{"formula": "Al1 As1 Ga2 N2", "sg": "No. 44", "case": "(100) face, thickness t = 3.4 Å", "xc": "HSE06", "calculated lowest direct bandgap [eV]": 0.982}
{"formula": "intermetallic BaAuGa2", "case": "(11-20) surface slab, ≈9-Å-thick layer, indices in the ordered crystal's lattice basis", "xc": "PBEsol", "density of states N(E) averaged over approximately EF ± 0.2 eV [states/eV per atom]": 0.534}
{"formula": "ε-iron monosilicide", "case": "bismuth replacing silicon (BiSi), substituted fraction x = 1/16", "xc": "OFR2", "remark": "doubtful: the moment doesn't fit the electron count, so bands are partly filled on this k-mesh", "net μ_spin per cell [Bohr magnetons]": 13.59, "largest local spin magnetic moment μ_spin [Bohr magnetons]": 1.109}
{"formula": "intermetallic MgPd2Au5", "sg": "No. 55", "case": "zinc replacing gold (ZnAu) (site 3 of 3), substituted fraction x = 1/20", "xc": "PBEsol", "density of states N(E) averaged over approximately EF ± 0.4 eV [states/eV per atom]": 0.270}
{"formula": "NbNi2", "sg": "P63/mmc", "xc": "PBEsol", "ρ_calc [g/cm^3]": 9.327, "mean nearest-neighbor separation [Å]": 2.471, "a-axis lattice constant [Å]": 4.738, "unit-cell parameter c [Å]": 7.703, "average distance d_avg from Ni to the 6 nearest atoms [Å]": 2.370}
{"formula": "Ca4Pd2CuAgP4", "sg": "Imm2", "xc": "PBEsol", "density of states N(E) averaged over approximately EF ± 0.4 eV [states/eV per atom]": 0.284, "mixing enthalpy with respect to P-6m2 Ca2PdCuP2 and P-6m2 Ca2PdAgP2 [meV atom⁻¹]": -5.334}
{"formula": "intermetallic Ba2Sr3InGa5", "sg": "No. 187", "xc": "PBEsol", "density of states N(E) averaged over approximately EF ± 0.4 eV [states/eV per atom]": 0.608}
{"formula": "barium rhodium germanide BaRh3Ge2", "sg": "No. 191", "xc": "HSE06", "remark": "doubtful", "density of states N(E) averaged over approximately EF ± 0.4 eV [states/eV per atom]": 0.282}
{"formula": "B3 C2 Nb1 Zr5", "sg": "No. 12", "xc": "r2SCAN", "ΔHf [eV atom⁻¹]": -0.71}
{"formula": "vanadium molybdenum niobium selenide VMo2NbSe8", "sg": "No. 187", "case": "arsenic replacing selenium (As_Se) (site 4 of 4), substituted fraction x = 1/24", "xc": "r²SCAN+D3(BJ)", "remark": "doubtful", "ΔE_sub [eV]": 1.66}
{"formula": "Sr2Bi2O5", "sg": "P21/m", "xc": "r²SCAN+D3(BJ)-ATM", "calculated largest energy gap near the Fermi level [eV]": 2.738, "calculated gap between the highest occupied and lowest unoccupied levels [eV]": 2.738}
{"formula": "intermetallic MgHfZrAg", "case": "(110) surface slab, ~9 Å thick, outermost Ag replaced by Li", "xc": "HSE06", "calculated band gap Eg [eV]": 0.00}
{"formula": "palladium rhodium selenide PdRhSe3", "sg": "No. 148", "case": "niobium replacing rhodium (NbRh), substituted fraction x = 1/6", "xc": "r²SCAN-L", "remark": "doubtful: it includes the strain energy of another functional's geometry", "ΔE_sub [eV]": -0.82}
{"formula": "In1 S1 Se2 Y4", "sg": "No. 139", "xc": "LDA", "ΔHf [eV atom⁻¹]": -1.67}
{"formula": "Y2Se2Te", "sg": "Immm", "xc": "PET-OMat-S (machine-learned potential)", "arithmetic mean of the Voigt and Reuss shear moduli [GPa]": 21.24, "VRH-averaged elastic modulus E [GPa]": 54.05, "polycrystalline Poisson's ratio ν (Hill average)": 0.273, "longitudinal wave speed cL in a polycrystal [km/s]": 3.781, "transverse elastic wave velocity in the polycrystal [km/s]": 2.114, "θD from elastic constants [K]": 219.8}
{"formula": "cesium thallium chloride Cs2Tl3Cl5", "sg": "No. 12", "case": "(010) face, thickness t = 9.1 Å", "xc": "HSE06", "ionization potential [eV]": 5.66}
{"formula": "Sc3Pt2", "case": "(10-10) film, about 12 Å thick, with Ni for the outermost Pt", "xc": "LDA", "density of states N(E) averaged over approximately EF ± 0.2 eV [states/eV per atom]": 0.943}
{"formula": "intermetallic CaRhAl5", "sg": "No. 123", "xc": "r2SCAN", "a-axis lattice constant [Å]": 4.291, "unit-cell parameter c [Å]": 6.884}
{"formula": "indium aluminum antimonide InAl3Sb4", "sg": "No. 121", "case": "arsenic replacing antimony (AsSb), 12.5% As-doped", "xc": "r2SCAN", "calculated largest energy gap near the Fermi level [eV]": 1.088, "calculated gap between the highest occupied and lowest unoccupied levels [eV]": 1.088}
{"formula": "tantalum niobium silicide Ta2NbSi2", "sg": "No. 127", "xc": "PBEsol", "density of states N(E) averaged over approximately EF ± 0.4 eV [states/eV per atom]": 0.559}
{"formula": "intermetallic Mn3Ni", "sg": "No. 139", "case": "(100) face, thickness t = 8.7 Å", "xc": "r2SCAN", "remark": "doubtful", "total magnetic moment per atom [μB per atom]": 2.04}
{"formula": "Ni6SnSe2", "sg": "I4mm", "xc": "PBEsol", "density of states N(E) averaged over approximately EF ± 0.2 eV [states/eV per atom]": 0.632}
{"formula": "Ti2TaRu3", "sg": "Cmmm", "xc": "r2SCAN", "ΔHf [eV atom⁻¹]": -0.70}
{"formula": "tantalum niobium phosphide TaNb3P4", "sg": "No. 1", "case": "zirconium replacing tantalum (ZrTa), substituted fraction x = 1/4", "xc": "r2SCAN", "a-axis lattice constant [Å]": 4.737, "lattice parameter b [Å]": 6.205, "unit-cell parameter c [Å]": 9.473, "⟨dNN⟩ (dopant site, 6-fold coordination) [Å]": 2.599, "per-atom volume change ΔV/V0 [%]": 1.104}